Computed values

As measured, MoTe2 (P63/mmc) has a density of 7.7 g/cm³ and a cohesive energy of 4.05 eV per atom (heats of formation). 2H-MoTe$_2$ [P6$_3$/mmc, no. 194] was studied in r2SCAN+rVV10, where its volumetric mass density equals 7.57 g/cc, its energy above the lowest-energy combination of other phases equals -79 meV atom⁻¹ and its cohesive energy equals 3.98 eV/atom.

Within optB86b-vdW, MgSeO4 [Cmcm] is found to have a volumetric mass density of 3.79 g/cc and an energy above the lowest-energy combination of other phases of -25 meV atom⁻¹.

Within r2SCAN+rVV10, LaBi$_3$Te$_6$ [P2$_1$/m, no. 11] is found to have a volumetric mass density of 7.14 g/cc, an energy above the lowest-energy combination of other phases of 27 meV atom⁻¹ and a cohesive energy of 3.34 eV/atom.

Within r2SCAN+rVV10, MgCdZn2Se4 [I-42m] is found to have a volumetric mass density of 4.90 g/cc, an energy above the lowest-energy combination of other phases of 22 meV atom⁻¹ and a cohesive energy of 3.11 eV/atom.

Within r2SCAN, Lu5Te7 [C2/m] is found to have a volumetric mass density of 8.02 g/cc, an energy above the lowest-energy combination of other phases of 66 meV atom⁻¹, a cohesive energy of 4.59 eV/atom and a D(E$_F$) of 0.25 per eV per atom.

Within r2SCAN, Ta$_6$Mo$_5$Fe [Immm, no. 71] is found to have a volumetric mass density of 13.77 g/cc, an energy above the lowest-energy combination of other phases of 25 meV atom⁻¹, a cohesive energy of 6.87 eV/atom and a D(E$_F$) of 0.56 per eV per atom.

LaTa2O6 [C2/m] was studied in r2SCAN, where its volumetric mass density equals 7.74 g/cc, its energy above the lowest-energy combination of other phases equals 87 meV atom⁻¹, its cohesive energy equals 7.34 eV/atom and its D(E$_F$) equals 0.06 per eV per atom.

Experiment gives Mg (P63/mmc) a cohesive energy of 36 kcal/mol, or 1.56 eV per atom (298 K). Experiment gives Mg (hexagonal, P63/mmc) a density of 1.7 g/cm³. hcp Mg [P63/mmc] (no spin) was studied in r2SCAN, where its volumetric mass density equals 1.79 g/cc, its cohesive energy equals 1.71 eV/atom and its D(E$_F$) equals 0.365 per eV per atom.

Within r2SCAN, NbMoNi$_6$ [Pmm2, no. 25] is found to have a volumetric mass density of 9.53 g/cc, an energy above the lowest-energy combination of other phases of -3 meV atom⁻¹, a cohesive energy of 5.17 eV/atom and a D(E$_F$) of 0.67 per eV per atom.

Rh$_4$Ge$_3$Sb [Pm, no. 6] was studied in r2SCAN, where its volumetric mass density equals 9.70 g/cc, its energy above the lowest-energy combination of other phases equals 22 meV atom⁻¹, its cohesive energy equals 5.04 eV/atom and its D(E$_F$) equals 0.30 per eV per atom.

Within r2SCAN, V$_{16}$N [P4/mmm, no. 123] (spin polarisation off) is found to have a volumetric mass density of 6.28 g/cc, a cohesive energy of 4.84 eV/atom and a D(E$_F$) of 1.348 per eV per atom.

ScHf2Ga3 [Imm2] was studied in r2SCAN, where its volumetric mass density equals 8.98 g/cc, its energy above the lowest-energy combination of other phases equals 21 meV atom⁻¹, its cohesive energy equals 4.82 eV/atom and its D(E$_F$) equals 0.62 per eV per atom.

CaNbB$_4$ [Pbam, no. 55] was studied in r2SCAN, where its volumetric mass density equals 4.40 g/cc, its energy above the lowest-energy combination of other phases equals 185 meV atom⁻¹, its cohesive energy equals 5.94 eV/atom and its D(E$_F$) equals 0.36 per eV per atom.

LaAl$_3$Ge$_3$ [R$\bar{3}$, no. 148] was studied in r2SCAN, where its volumetric mass density equals 4.41 g/cc, its energy above the lowest-energy combination of other phases equals 9 meV atom⁻¹, its cohesive energy equals 4.15 eV/atom and its D(E$_F$) equals 0.04 per eV per atom.

Within r2SCAN, La$_3$YO$_6$ [R$\bar{3}$, no. 148] is found to have a volumetric mass density of 5.71 g/cc, an energy above the lowest-energy combination of other phases of 4 meV atom⁻¹ and a cohesive energy of 7.02 eV/atom.

Sc$_3$Ni$_3$Al [Cmcm, no. 63] was studied in r2SCAN, where its volumetric mass density equals 4.96 g/cc, its energy above the lowest-energy combination of other phases equals 29 meV atom⁻¹, its cohesive energy equals 4.76 eV/atom and its D(E$_F$) equals 0.57 per eV per atom.

Ag$_2$HfBr$_6$ [R$\bar{3}$, no. 148] was studied in r2SCAN+D4, where its volumetric mass density equals 5.57 g/cc and its energy above the lowest-energy combination of other phases equals 3 meV atom⁻¹.

YNi5Al7 [Imm2] was studied in r2SCAN, where its volumetric mass density equals 5.30 g/cc, its energy above the lowest-energy combination of other phases equals 60 meV atom⁻¹, its cohesive energy equals 4.65 eV/atom and its D(E$_F$) equals 0.32 per eV per atom.

TbNb2N4 [Cmcm] was studied in r2SCAN, where its volumetric mass density equals 8.08 g/cc, its energy above the lowest-energy combination of other phases equals -98 meV atom⁻¹ and its D(E$_F$) equals 0.17 per eV per atom.

In experiments on Co2TiSn (AlCu2Mn type, Fm-3m), the density is 8.49 g/cm³ (X-ray density). Co$_2$TiSn [P4/mmm, no. 123] was studied in r2SCAN, where its volumetric mass density equals 8.23 g/cc, its energy above the lowest-energy combination of other phases equals 163 meV atom⁻¹, its cohesive energy equals 4.56 eV/atom and its D(E$_F$) equals 0.23 per eV per atom.

SiTe$_3$ [Pnma, no. 62] was studied in r2SCAN, where its volumetric mass density equals 4.80 g/cc, its energy above the lowest-energy combination of other phases equals 75 meV atom⁻¹ and its cohesive energy equals 2.88 eV/atom.

Mn$_5$Ga [C2/m, no. 12] was studied in r2SCAN, where its volumetric mass density equals 6.52 g/cc, its energy above the lowest-energy combination of other phases equals 22 meV atom⁻¹, its cohesive energy equals 3.26 eV/atom and its D(E$_F$) equals 0.63 per eV per atom.

Within HSE06, Ca$_8$CoMn$_8$Si$_7$O$_{32}$ [Cm, no. 8] is found to have a volumetric mass density of 3.55 g/cc and an energy above the lowest-energy combination of other phases of 23 meV atom⁻¹.

Cu$_8$InGa$_7$O$_{16}$ [C2/m, no. 12] was studied in r2SCANh, where its volumetric mass density equals 6.37 g/cc and its energy above the lowest-energy combination of other phases equals 14 meV atom⁻¹.

Ag3SbS4 [Pmn21] was studied in r2SCAN, where its volumetric mass density equals 4.92 g/cc, its energy above the lowest-energy combination of other phases equals 9 meV atom⁻¹ and its cohesive energy equals 3.05 eV/atom.

NiRhBi$_2$ [P$\bar{3}$m1, no. 164] was studied in r2SCAN, where its volumetric mass density equals 11.93 g/cc, its energy above the lowest-energy combination of other phases equals 83 meV atom⁻¹, its cohesive energy equals 3.75 eV/atom and its D(E$_F$) equals 0.58 per eV per atom.

Within r2SCAN, Sc2MgRh4Ge3 [P-4m2] is found to have a volumetric mass density of 7.31 g/cc, an energy above the lowest-energy combination of other phases of 167 meV atom⁻¹, a cohesive energy of 5.06 eV/atom and a D(E$_F$) of 0.57 per eV per atom.

In the lab, BaCu2SnS4 (trigonal, P31) shows a density of 4.616 g/cm³ (X-ray density from lattice parameters). Within r2SCAN, BaCu2SnS4 [P3121] is found to have a volumetric mass density of 4.58 g/cc, an energy above the lowest-energy combination of other phases of -14 meV atom⁻¹ and a cohesive energy of 4.08 eV/atom.

Nb$_{12}$InSn$_3$ [Pmmm, no. 47] was studied in PBEsol, where its volumetric mass density equals 9.05 g/cc, its energy above the lowest-energy combination of other phases equals 10 meV atom⁻¹ and its D(E$_F$) equals 1.67 per eV per atom.

Within r2SCAN, Ca$_2$LaTaO$_6$ [Pc, no. 7] is found to have a volumetric mass density of 6.04 g/cc, an energy above the lowest-energy combination of other phases of -9 meV atom⁻¹ and a cohesive energy of 6.76 eV/atom.

Sr$_3$Al$_3$N$_5$ [P$\bar{1}$, no. 2] was studied in r2SCAN, where its volumetric mass density equals 4.27 g/cc, its energy above the lowest-energy combination of other phases equals -3 meV atom⁻¹ and its cohesive energy equals 4.94 eV/atom.

Mn$_3$AlC [Pm$\bar{3}$m, no. 221] was studied in r2SCAN, where its volumetric mass density equals 5.46 g/cc, its energy above the lowest-energy combination of other phases equals -8 meV atom⁻¹, its cohesive energy equals 4.36 eV/atom and its D(E$_F$) equals 0.52 per eV per atom.